Calculated properties

Mo<sub>2</sub>Ba<sub>3</sub>O<sub>9</sub> in R-3c was studied in r2SCAN meta-GGA, where its E<sub>f</sub> equals -2.79 eV/atom. Within strained cells' levels (r2SCAN, without spin-orbit coupling), chalcopyrite GaAgS<sub>2</sub> is found to have a deformation potential constant for holes of 2.4 eV. Within derived from displacements and Berry phases for the dielectric response (r2SCAN+U), melilite CoSr<sub>2</sub>Ge<sub>2</sub>O<sub>7</sub> is found to have an average frequency of the IR-active modes of 152 cm⁻¹. TiZrN<sub>2</sub> in P4/mmm was studied in r2SCAN meta-GGA, where its r2SCAN resistivity of a square wire of width 8 nm at 300 K, including any spin-orbit correction equals 26.9 micro-ohm cm, its r2SCAN Drude scattering time τ of electrons at 300 K, including any SOC correction equals 3.2 fs, its Ziman resistivity ρ<sub>e</sub>-ph at T = 77 K (r²SCAN plus SOC correction, if any) equals 3.18 micro-ohm cm, its plasma frequency (r2SCAN, with any SOC correction) equals 7.74 eV, its r2SCAN phonon-limited temperature coefficient of resistivity α at 300 K with any correction for spin-orbit coupling equals 0.394 % per K and its maximum-to-minimum directional resistivity ratio from r2SCAN with any spin-orbit coupling correction equals 1.22.